First-principles data

With r2SCAN + one-dimensional multiphonon theory with HSE06 coupling, we obtain for the O–vacancy complex (O<sub>i</sub>–V<sub>Si</sub>) in diamond cubic Si (total magnetic moment 0 μB for q = 0 and 1 μB for q = -1) (remark: from an extrapolated curve; such values missed their lab check badly, and real capture can be far faster) a direct NMP electron capture cross section, 300 K, charge state 0 of 4.9e-15 cm².